Simulation summary

Within r2SCAN, oxygen interstitial near the heterointerface of an amorphous HfO₂ film on amorphous In₃GaZn₂O₈ (located 1.4 Å from interface 2 within a-HfO₂, at q = 0 bonded to 2 Hf + 1 O, at q = -2 bonded to 2 Hf + 1 Zn) (remark: one site in one model; shallow levels aren't counted; the defect moves or rebonds away from this site) is found to have a most stable defect charge state with the Fermi energy at the amorphous In₃GaZn₂O₈ valence-band edge of 0.00 e and a q at E_F = E_CBM of amorphous In₃GaZn₂O₈ of -2 e.